Simulation summary

RPBE on r²SCAN geometries predicts that the recoil ejection of HfF2 from the surface of fluorinated monoclinic HfO2(-111), with 18.3 F per nm², then modified (O replaced by 2 F: 2.3 per nm²) (kick along the outward normal to the group HfF2 as a whole, which has 5 Hf-F bonds to the surface and whose Hf lies 1.52 Å below the highest atom, 1.31 nm² cell at 0 K) (remark: not checked against measurements) has a frozen-atom removal energy (to take neutral HfF2 far away with every atom frozen) of 13.35 eV.

r²SCAN+rVV10 on r²SCAN geometries gives the recoil ejection of O from the surface of initially clean Al(100) with 6.3 O atoms added per nm² (kick along the outward normal to the O atom, which has 3 O-Al bonds to the surface and is outermost, 1.27 nm² cell at 0 K) (remark: the same calculation in r2SCAN missed its lab check on differences between elements' cohesive energies) a frozen-atom removal energy (to take neutral O far away with every atom frozen) of 8.84 eV.